DFT results

With B3LYP-D4/C-PCM, we obtain for the first intermediate in the aqueous cleavage of the Si-N bond of Si(CH3)2(NH2)-NHSiH3 (a cluster model of SiCN) by two HF (3 further explicit waters, etchant at 1 mol/L, its parts already together, associative path; at this point: adduct) a silicon–nitrogen separation along the bond to the leaving group of 1.770 Å, a Si–F bond distance (new bond) of 1.787 Å and a new bond–leaving group bond angle of 88 degrees.
Calculations on intermediate 1 for Si-N cleavage of Si(NH2)3-NH2 (Si3N4 cluster model) by NH3 in aqueous solution (3 further explicit waters, etchant at 1 mol/L, associative path; at this point: adduct) with B3LYP-D4/C-PCM yield a silicon–nitrogen separation along the bond to the leaving group of 1.766 Å.